Calculated properties

| crystal | case | functional | remark | result |
|---|---|---|---|---|
| α-Al2O3 | Au interstitial, total magnetic moment 0 μB for q = +1 and 1 μB for q = 0, metastable configuration at q = +1 | r²SCAN | one charge is never the lowest (negative U); such energies were too low in their lab check | vertical PL energy, conduction band electron captured by the defect at q = +1 1.13 eV; Franck-Condon photoionization energy for electron release from charge 0 3.84 eV; vertical photoluminescence energy for hole capture at charge 0 3.31 eV; E_abs for hole photoemission to the valence band from q = +1 (vertical) 6.02 eV |
| fluorinated wurtzite ZnO(10-10), with 11.9 F per nm² | surface Zn atom (bonded to 3 O, and to Cl of the adsorbate; 2.6 Å below the adsorbate-free surface's top heavy atom) beside reacted MoO2Cl2 (split into ClMoO2 (on F, O and Zn) and Cl (on Zn)), at a coverage of 0.75/nm² | r2SCAN ΔSCF on r2SCAN+rVV10 geometries | its lab check passed, but had no case like this; the surface is metastable, as it has a lower form; other products may be lower | Zn 2p3/2 relative binding energy (substrate line set to zero) 0.23 eV; initial-state contribution to the substrate-referenced zinc 2p3/2 binding-energy shift 0.14 eV; Zn 2p3/2 final-state shift vs. the substrate line 0.09 eV |
| model 2 of the SiO2/Si(001) interface | Si dangling bond (backed by three Si, a model of the Pb1 centre) near the interface, d_int = 1.1 Å (in Si, from interface #2) | HSE | one site in one model | total spin magnetisation in charge state +1 0.00 μB; nearest-neighbour distance of the Si atom (Si–Si), q = +1 2.297 Å; atomic charge of Si in the intrinsic atomic orbital basis, charge state +1 0.15 e |
| AB-type thermal ALD of Rh on Rh(211) (A = [RhCl(PF3)2]2, B = NH3) | doses: 10 Pa for 2 s then 100 Pa for 10 s, with 5 s purges | a mean-field microkinetic model on RPBE//rev-vdW-DF2 (worse than guessing on published processes) | this model missed its lab check; every site acts as a step edge in the model; near this end, growth may be false, as it's under a layer whose volatility is assumed | ALD window lower temperature limit, 50–400 °C scan 150 °C |
| amorphous 1:4:1 indium-gallium-zinc oxide | Ga atom (bonded to 4 O at 1.84 to 1.90 Å), undefected host, quenched structure no. 1 | r²SCAN | such values missed their lab check; a learned potential made the glass; the sign means little, as η is near 1 | ⁷¹Ga NMR quadrupolar coupling parameter C_Q -15.6 MHz; η (EFG) 0.90 |
| gaseous H2SO4 | name: sulfuric acid | ωB97M-V//ωB97X-D3(BJ) | - | ΔE_relax (cation, neutral geometry → cation geometry) -0.90 eV |
| LaF3 (0001) surface | ligand transfer F* + AlCl(CH3)2 → Cl* + AlF(CH3)2, which hands Cl to a top La atom (originally bonded to 9 F), periodic surface cell, 1.33 nm² in area | r2SCAN+rVV10 | not checked against measurements | E_ads before reaction (negative = bound) -1.94 eV; ΔE_r from isolated reactants to desorbed products -0.37 eV; reaction energy from the separated reactants to the adsorbed products, before desorption -2.52 eV; product desorption energy 2.14 eV |
| β-Si3N4 | O interstitial, charge state -2, free-carrier scattering neglected, directionally averaged | PBEsol (partly with r2SCAN force constants) + T-matrix and Boltzmann transport | the same calculation in r2SCAN missed its lab check on dopants that give free carriers; the defect's scattering is probably a little low; this method makes the pure crystal's conductivity far too high; a defect's relative effect may be much too large | critical defect concentration for a 10% drop in κ_L at 300 K 9.1e+18 cm⁻³; critical defect concentration for a 50% drop in κ_L at 300 K 1.4e+20 cm⁻³ |